compound & symmetry & system & method & remark & result \\
\hline
Ni(CH2CCH2)Cp adsorbed on Si-terminated NiSi2(111) & - & - & r2SCAN+rVV10//rev-vdW-DF2 & the same calculation in rev-vdW-DF2 missed its lab check & formation energy E$_f$ with respect to solid nickel and gaseous CH$_4$ and H$_2$ 8.87 eV \\
F occupying the oxygen site in amorphous 1:2:1 In-Ga-Zn oxide & - & at an O site originally bonded to Ga at 1.82 Å, Ga at 1.85 Å, Ga at 2.09 Å, Fermi level at the conduction band minimum, against ½F2 and ½O2 & HISS & a learned potential made the glass; not checked against measurements; one site in one model; the ion has left its site, so it's more like an interstitial near a neutral vacancy & E$_f$ (q = -1) -0.40 eV \\
CH2C(O)CC(C)O adsorbed on Mo(321) & - & - & rev-vdW-DF2 & this method missed its lab check & formation energy E$_f$ with respect to gaseous CH$_4$, H$_2$O and H$_2$ 3.33 eV \\
interstitial N$_2$ in low-density a-InGaZnO$_4$ (5.24 g/cm³) & - & at a site beside a void where it rests at charge 0 as an N2 molecule, with N bonded to no metal, and N bonded to no metal, Fermi level at the conduction band minimum, against N2 gas & DD-PBE0 & a learned potential made the glass; not checked against measurements; without dispersion; one site in one model & E$_f$ (q = 0) 0.03 eV \\
oxygen vacancy (V_O) close to the interface between amorphous ZrO$_2$ and amorphous Al$_2$O$_3$ & - & 0.9 Å into the amorphous Al2O3 from interface 1, at a site bonded to 2 Al + 1 Zr, Fermi level at the VBM of amorphous ZrO2, against O2 molecules & DFT-r2SCAN & one site in one model; includes a wider rearrangement of the stack; not converged with the cell's size; a lower structure may be missing; not checked against measurements & E$_f$ (q = +2) -0.10 eV \\
CH3O adsorbed on Si/Ti-terminated Ti5Si3(0001) & - & - & r2SCAN+rVV10//rev-vdW-DF2 & the same calculation in rev-vdW-DF2 missed its lab check; run without spin, with rev-vdW-DF2's change with spin added; the program warned about an electronic state & formation energy E$_f$ with respect to gaseous CH$_4$, H$_2$O and H$_2$ -1.47 eV \\
Rh(acac)2 adsorbed on Al/Rh-terminated RhAl(110) & - & acac: acetylacetonate & r2SCAN+rVV10//rev-vdW-DF2 & the same calculation in rev-vdW-DF2 missed its lab check & formation energy relative to Rh(s), CH$_4$(g), H$_2$O(g) and H$_2$(g) 10.04 eV \\
single-atom H adsorbate on the Co(0001) facet & - & - & r2SCAN+rVV10//rev-vdW-DF2 & the same calculation in rev-vdW-DF2 missed its lab check & ΔE$_{form}$, H$_2$(g) reference -0.64 eV \\
CH$_3$C(CH)CH$_2$ adsorbed on the Ru (10$\bar{1}$5) facet & - & - & r2SCAN+rVV10//rev-vdW-DF2 & the same calculation in rev-vdW-DF2 missed its lab check & ΔE$_f$ [CH$_4$(g)/H$_2$(g) reference] 2.43 eV \\
a-Ga-Zn-O (Ga:Zn = 5:1) containing an F_i defect & - & at a site where it rests at charge -1 as a fluoride ion, with F bonded to Ga at 1.96 Å, Ga at 2.06 Å, Fermi level at the conduction band minimum, against ½F2 & DFT-r2SCAN & a learned potential made the glass; not checked against measurements; one site in one model & E$_f$ (q = -1) -3.82 eV \\
MoN & Pnma & neutral Mo vacancy & RPBE on r2SCAN geometries & not checked against measurements; the perfect host can distort, which makes this less sure & formation energy relative to bulk Mo 0.53 eV \\
Al(CH3) adsorbed on Al-terminated RuAl(100) & - & - & rev-vdW-DF2 & this method missed its lab check & formation energy E$_f$ with respect to solid aluminum and gaseous CH$_4$ and H$_2$ 1.08 eV \\
Ti(N(CH3)2)2(NH3) adsorbed on N/Ti-terminated TiN(100) & - & - & optB88-vdW//rev-vdW-DF2 & the same calculation in rev-vdW-DF2 missed its lab check & formation energy relative to Ti(s), CH$_4$(g), NH$_3$(g) and H$_2$(g) 0.49 eV \\
IrH(CO)$_3$ adsorbed on the Ir (111) facet & - & - & r2SCAN+rVV10//rev-vdW-DF2 & the same calculation in rev-vdW-DF2 missed its lab check & formation energy relative to Ir(s), CH$_4$(g), H$_2$O(g) and H$_2$(g) 3.75 eV \\
CoCp adsorbed on Si-terminated CoSi2(111) & - & - & RPBE//rev-vdW-DF2 & the same calculation in rev-vdW-DF2 missed its lab check & formation energy E$_f$ with respect to solid cobalt and gaseous CH$_4$ and H$_2$ 5.32 eV \\
Cl occupying the oxygen site in amorphous 5:1:6 In-Ga-Zn oxide & - & mean over sites, Fermi level at the conduction band minimum, against ½Cl2 and ½O2 & DD-PBE0 & a learned potential made the glass; not checked against measurements; the sites that gave a value needn't be typical; some sites trap no further electrons; some of its traps are shallow in r2SCAN, and may ionise in a larger cell & E$_f$ (q = -1) 2.98 eV \\